Calculated properties

Crystal & System & Functional & Remark & Result \\
\hline
NH$_2$/NH-terminated β-Si$_3$N$_4$(0001) (6.0 NH$_2$ nm⁻², 6.0 NH nm⁻²) & reaction N-W(NtBu)2(NMe2)* + NH3 → N-W(NtBu)2(NH2)* + HNMe2 (co-reactant's ligand exchange; following N-H* + W(NtBu)2(NMe2)2 → N-W(NtBu)2(NMe2)* + HNMe2; the grafted W is bonded to one NH of the surface), A = 1.50 nm² per surface cell & HSE06-D3(BJ)//r2SCAN+rVV10 & not checked against measurements & energy of adsorption before reaction, with negative values for bound states -0.27 eV; ΔE$_{rxn}$ from the separated reactants to the separated products 0.31 eV; energy change from the separated reactants to the separated products, at the energetically preferred site found 0.24 eV; energy of reaction from isolated reactants to adsorbed products, before any product desorbs -0.06 eV; desorption energy of the gas-phase product 0.37 eV \\
bare Co(0001) & reaction Mo(CO)6 → Mo(CO)5* + CO* (dissociative adsorption), 0.84 nm² cell & RPBE//r2SCAN+rVV10 & not checked against measurements & energy of adsorption before reaction, with negative values for bound states -0.19 eV; product energy referenced to the separated reactants -0.32 eV \\
hydroxylated rutile SnO$_2$(110) (4.7 terminal OH nm⁻², 4.7 bridging OH nm⁻²) & reaction O-H* + InCl3 → O-InCl2* + HCl (first ligand exchange), A = 1.29 nm² per surface cell & rev-vdW-DF2//r2SCAN+rVV10 & not checked against measurements; sensitive to the slab's thickness & energy of adsorption before reaction, with negative values for bound states -1.37 eV; energy change from the separated reactants to the separated products, at the energetically preferred site found -0.38 eV \\
AlN(10$\bar{1}$0) fully covered by NH$_2$ on the top Al sites and H on the top N sites, one per site & reaction N-AlMe(OiPr)* + NH3 → N-Al(NH2)(OiPr)* + CH4 (co-reactant's ligand exchange; following N-H* + AlMe2(OiPr) → N-AlMe(OiPr)* + CH4; the grafted Al is bonded to one N and one NH2 of the surface), A = 0.93 nm² per surface cell & RPBE//r2SCAN+rVV10 & not checked against measurements & energy of adsorption before reaction, with negative values for bound states -0.02 eV; ΔE$_{rxn}$ from the separated reactants to the separated products -0.82 eV; energy change from the separated reactants to the separated products, at the energetically preferred site found -1.05 eV; energy of reaction from isolated reactants to adsorbed products, before any product desorbs -0.68 eV; desorption energy of the gas-phase product -0.14 eV \\